ScNaSSe (R3m) was studied in LAK (remark: doubtful), where its directionally averaged hole effective mass (harmonic mean) equals 0.515 m₀. GeSbSe3 (R-3) was studied in HSE06+D3(BJ), where its directionally averaged hole effective mass (harmonic mean) equals 0.243 m₀.